First-principles data

Ti₃TaMn₂ in P4/mmm, tetragonal; DFT (r2SCAN); rigidity modulus 48.0 GPa; modulus of elasticity 128 GPa; negative ratio of transverse to axial strain 0.33; mass density 8.15 g/cm³; inverse volume compressibility 126 GPa; universal elastic anisotropy index 0.38
Fe₃TiSn₂(PO₄)₆ in R3, rhombohedral; r2SCAN+U; rigidity modulus 44.9 GPa; modulus of elasticity 109 GPa; negative ratio of transverse to axial strain 0.21; mass density 3.66 g/cm³; inverse volume compressibility 54.8 GPa; universal elastic anisotropy index 0.78
SrAg₂ in P6/mmm, hexagonal; DFT (r2SCAN); rigidity modulus 17.0 GPa; modulus of elasticity 44.8 GPa; negative ratio of transverse to axial strain 0.32; mass density 6.30 g/cm³; inverse volume compressibility 38.1 GPa; universal elastic anisotropy index 0.49
MgZr4Zn3 in P4/mmm; DFT (r2SCAN); rigidity modulus 45.4 GPa; modulus of elasticity 119 GPa; negative ratio of transverse to axial strain 0.31; mass density 6.36 g/cm³; inverse volume compressibility 101 GPa; universal elastic anisotropy index 1.9